{"compound": "ordered WSnTe1.5S2.5", "space_group": "P1", "method": "rVV10", "remark": "doubtful: the cells may differ in a second way, such as a distortion that only some of them made, so their differences needn't come from the stated change", "density of states within about 0.4 eV of the Fermi level [states/eV per atom]": 0.466, "shear modulus (Hill average) [GPa]": 9.62, "Young's modulus (Hill average) [GPa]": 25.85}
{"compound": "chalcopyrite CuBSe2", "space_group": "I-42d", "system": "I on the Se site (I(Se)), 1 out of 16", "method": "hybrid DFT (HSE06)", "remark": "doubtful", "calculated widest gap near the Fermi level [eV]": 1.064}
{"compound": "PtS2", "space_group": "Fd-3m", "system": "(001) slab, 10.0 Å slab", "method": "hybrid DFT (HSE06)", "ionization potential [eV]": 6.21}
{"compound": "Ta2W2S7Se", "space_group": "Cm", "system": "sheet, 1 layer", "method": "rVV10", "remark": "doubtful", "electron affinity [eV]": 5.75}
{"compound": "V5S8", "space_group": "C2/m", "system": "Lu substituting for V (site 3 of 3), 1 in 10", "method": "DFT (r2SCAN)", "lattice constant a [Å]": 11.36, "lattice constant b [Å]": 6.912, "lattice constant c [Å]": 8.075, "mean distance from the doped site to its 6 nearest neighbours [Å]": 2.577, "change in volume per atom [%]": 5.861}
{"compound": "K2PtSb2", "space_group": "Cmcm", "system": "(100) slab, 13.8 Å slab", "method": "r2SCAN+rVV10", "electron affinity [eV]": 2.48}
{"compound": "V3C2", "space_group": "Cmcm", "system": "(010) surface, 9.3 Å film", "method": "DFT (r2SCAN)", "surface energy [J/m²]": 3.97}
{"compound": "LaCuPdSb2", "space_group": "P4/nmm", "system": "neutral B interstitial, 40-atom cell, from the pure elements", "method": "PET-MAD-S 1.6 (machine-learned potential)", "formation energy [eV]": 2.06}
{"compound": "RaAgSF", "space_group": "P4/nmm", "system": "Hg substituting for Ag, 1 in 8", "method": "optB88-vdW", "remark": "doubtful: it includes the strain energy of another functional's geometry", "substitution energy [eV]": 0.97}
{"compound": "TiV5Sb2", "space_group": "P-4m2", "system": "neutral Sb-on-Ti antisite, 32-atom cell", "method": "DFT (r2SCAN)", "density of states within about 0.4 eV of the Fermi level [states/eV per atom]": 0.819}
{"compound": "GeS", "system": "2D sheet", "method": "rMS-RPBEl", "remark": "doubtful", "electron affinity [eV]": 3.73}
{"compound": "La2PdGe2", "space_group": "C2/m", "method": "DFT (r2SCAN)", "density of states within about 0.4 eV of the Fermi level [states/eV per atom]": 0.537}
{"compound": "V3Cr4", "space_group": "R3m", "system": "Mn on the vanadium site (Mn(V)) (site 1 of 3), 1 out of 12", "method": "hybrid DFT (HSE06)", "density of states within about 0.4 eV of the Fermi level [states/eV per atom]": 0.501}
{"compound": "Fe2Co5RuGa8", "space_group": "I4/mmm", "method": "DFT (r2SCAN)", "remark": "doubtful", "net magnetic moment [μB per atom]": 0.42}
{"compound": "RuPtP", "space_group": "F-43m", "system": "(110) slab, 15.7 Å slab", "method": "DFT (PBEsol)", "work function [eV]": 4.96}
{"compound": "K2CdPbO4", "space_group": "P2/m", "system": "neutral missing K atom (v(K)) (site 1 of 2), pure-element reservoirs, 32-atom supercell", "method": "SevenNet-0 (machine-learned potential)", "formation energy [eV]": 2.54}
{"compound": "CaScAu4", "system": "(110) film, about 10 Å thick", "method": "HISS", "density of states within about 0.2 eV of the Fermi level [states/eV per atom]": 0.408}
{"compound": "TiNiGe2", "space_group": "P4/nmm", "system": "(100) slab, 11.0 Å slab", "method": "r2SCAN+rVV10", "work function [eV]": 4.55}
{"compound": "InAl2B2As5", "space_group": "Cm", "system": "(010) slab, 7.5 Å slab", "method": "DFT (PBEsol)", "ionization potential [eV]": 5.27}
{"compound": "Ti2W2N3", "space_group": "I4/mmm", "system": "neutral W interstitial, 35-atom cell", "method": "DFT (r2SCAN)", "largest shift of a host atom [Å]": 0.624}
{"compound": "CaLaPt4Sn2", "space_group": "P-6m2", "system": "neutral missing La atom (v(La)), simulation box of 32 atoms", "method": "hybrid DFT (HSE06)", "density of states within about 0.4 eV of the Fermi level [states/eV per atom]": 0.374}
{"compound": "K2ThAu2Te4", "space_group": "C2/m", "system": "(010) slab, 9.1 Å slab", "method": "hybrid DFT (HSE06)", "surface energy [J/m²]": 0.47}
{"compound": "CoCuAl", "space_group": "P21/m", "system": "neutral Cu-on-Co antisite, 24-atom cell, from the pure elements", "method": "hybrid DFT (HSE06)", "remark": "doubtful: it includes the strain energy of another functional's geometry", "formation energy [eV]": 0.46}
{"compound": "SrMgLaIn", "space_group": "F-43m", "system": "(110) slab, 8.4 Å slab", "method": "HSE03", "calculated band gap [eV]": 0.00}